We ran r2SCAN on NbV₂B₆ in P6/mmm, no. 191 and found that its average Bader volume per Nb atom is 10.7 Å3, its average Bader volume per V atom is 8.3 Å3 and its average Bader volume per B atom is 7.9 Å3. We ran r2SCAN+rVV10 shifted to the HSE06 gap on K₃InSb₂ in Ibam, no. 72 and found that its long-wavelength index of refraction is 2.76, its electronic contribution to the dielectric constant is 7.60, its index of refraction at 589 nm is 3.19, its optical birefringence (λ → ∞) is 0.169, its birefringence (λ = 589 nm) is 0.530 and its direct optical absorption onset E_onset at 1 μm⁻¹ is 1.51 eV. We ran HSE06 on CsTmMnCl₆ in P312, no. 149 (remark: 4f levels left out) and found that its calculated energy gap is 5.54 eV. When HoCo₆Ge₆ in P6/mmm, no. 191 is calculated with r2SCAN, the lightness in the CIE L*a*b* color space is 74, the redness (a*) is -1, the colour coordinate b* is 0.00 and the CIELAB chroma C* is 1. When ZrTaO₄ in I4₁md, no. 109 is calculated with r2SCAN, the electron effective mass m* is 1.70 m_0. We ran r2SCAN on MoRu₂Zn in Fm3̄m, no. 225 and found that its lightness in the CIE L*a*b* color space is 85, its redness (a*) is -1, its colour coordinate b* is -2 and its CIELAB chroma C* is 3. When Y4ZnN3 in P63/mmc is calculated with r2SCAN, the yttrium 4d occupation number per atom is 1.7, the occupied Y 4d band center relative to the Fermi level is -2.88 eV, the zinc 3d occupation number per atom is 10, the occupied Zn 3d band center relative to the Fermi level is -7.04 eV, the nitrogen 2p occupation number per atom is 4.2 and the occupied N 2p band center relative to the Fermi level is -3.41 eV. We ran r2SCAN+U on Na₂Mn₂CrO₆ in C2, no. 5 and found that its n-type DOS effective mass is 5.0 m_0, its N_C (300 K) is 2.8e+20 cm⁻³, its energy offset of the next same-spin conduction band is 0.35 eV, its energy offset to the CBM of the other spin channel is 0.17 eV, its hole effective mass m_h* is 16 m_0 and its DOS effective mass m*_DOS (holes) is 9.2 m_0.